DFT results

## Tl3RuBr7 in P1
r2SCAN+rVV10 results
energy of formation: -0.68 eV/atom

## MgFe4Ge6 in I-42m
r²SCAN results
plasma frequency: 0.39 eV
rms Fermi velocity: 1.10 ×10⁵ m/s
resistivity times mean free path: 389 ×10⁻¹⁶ Ω m²
lowest plasma frequency: 0.38 eV
highest plasma frequency: 0.41 eV
resistivity times mean free path along best axis: 382 ×10⁻¹⁶ Ω m²

## ErCu3O2(SeO3)2Cl in Pmmn
HSE results
remark: 4f levels left out
calculated least direct gap: 3.53 eV

## KNpF6 in P-31c
r²SCAN results
volume: 20.0 Å³/atom